First-principles data

compound; space group; functional; bulk elastic modulus [GPa]
Au-In compound Au3In4; R-3m; PBEsol; 72
Fe5Ir; Cmmm; PBEsol; 206
NbV3C4 (niobium vanadium carbide); Pm-3m; PBEsol; 320
YAl2InO6 (yttrium aluminum indium oxide); R-3; SevenNet-l3i5 (machine-learned potential); 129